Calculated properties

Within r²SCAN, Li5Nb7S14 in C2/c (remark: with most of the surface rearranged) is found to have a degree of elongation of the equilibrium particle shape of 1.05, a degree of flatness of the equilibrium particle shape of 2.343, a Wulff area fraction of the main facet family of 42 %, a mean specific surface energy of the Wulff polyhedron of 0.86 J m-2, an energy of formation of a 5 nm nanocrystal of -1.336 eV per atom and an equilibrium crystal shape (ECS) sphericity Ψ of 0.83. A neutral yttrium monovacancy in Y2CoNi5 in R3m was studied in r²SCAN, where its change in total cell magnetization due to one vacancy equals 1.82 μ_B. The (001) surface plane of SmFe2Al in Pmma was studied in r²SCAN (remark: on (001), next to Al and Sm, at a higher saddle than the lowest, with the bond at 1.19 Å), where its r²SCAN transition state energy for dissociative chemisorption of N2 equals 0.256 eV. A chromium substitutional on gallium in CuCdGaS3 in Cm was studied in the study of a defect (r2SCAN, against HSE06's band edges), where its defect formation energy at mid-gap under the most favorable growth conditions equals 0.68 eV and its formation energy of the defect on its preferred site (Fermi level at midgap, most favourable chemical potentials) equals 0.68 eV.